First-principles data

According to DFT-r2SCAN, a substitutional P impurity at the Se site (PSe) (next to 2 Ta and 1 W) in WTaS$_{3}$Se (P1) (1/4 substitution) (remark: doubtful: it includes the strain energy of another functional's geometry) has a substitution energy E$_{sub}$ of 1.56 eV.